Ca-decorated bcc Mo Σ3(110) twist GB, one solute atom per 0.84 nm² by PBEsol (remark: the same calculation in r2SCAN missed its lab check) → E_seg at the most favorable segregation site, relative to a substitutional site in bulk Mo (negative if bound) 0.00 eV
Sc at the Mo(110)/TiN(001) coincidence interface, substituting on the most compressed Mo site, one solute atom per 0.84 nm², matched at 12:10 surface cells, rotated by 26.2°, TiN strained by -1.9% and -4.1% by r2SCAN (remark: not checked against measurements; an idealized interface, with no sites tried inside the TiN) → dopant or impurity segregation energy, bulk Mo substitutional site as zero (negative if trapped) 0.44 eV
Ge at the Mo/β-Si3N4 coincidence phase boundary, (110) plane of Mo against (0001) plane of β-Si3N4, substituting for Mo 1.1 Å from the interface plane, one solute atom per 1.05 nm², matched at 15:2 surface cells, rotated by 19.5°, Si3N4 strained by 3.6% and 1.5% by r2SCAN (remark: not checked against measurements; an idealized interface, with no sites tried inside the Si3N4) → dopant or impurity segregation energy, bulk Mo substitutional site as zero (negative if trapped) -0.61 eV
Ru at the coincidence interface of Mo(110) with N-terminated wurtzite AlN(000-1), substituting on the most compressed Mo site, one solute atom per 0.84 nm², matched at 6:5 surface cells, rotated by 19.5°, AlN strained by 1.4% and -0.6% by r2SCAN (remark: not checked against measurements; an idealized interface, with no sites tried inside the AlN) → dopant or impurity segregation energy, bulk Mo substitutional site as zero (negative if trapped) -0.34 eV
Ni at the Mo(110)/TaN(0001) coincidence interface with N-terminated WC-type TaN, one solute atom per 1.05 nm², matched at 15:14 surface cells, rotated by 0.4°, TaN strained by 1.4% and -0.7% by PBEsol (remark: not checked against measurements; an idealized interface, with no sites tried inside the TaN) → E_seg at the most favorable segregation site, relative to a substitutional site in bulk Mo (negative if bound) -0.53 eV
Mo(110)/double-layer graphene coincidence interface containing Ta, one solute atom per 1.12 nm², matched at 16:22 surface cells, rotated by 6.2°, graphene strained by -0.1% and -2.6% by r2SCAN+rVV10 (remark: not checked against measurements; an idealized interface, with no sites tried inside the graphene) → E_seg at the most favorable segregation site, relative to a substitutional site in bulk Mo (negative if bound) -0.16 eV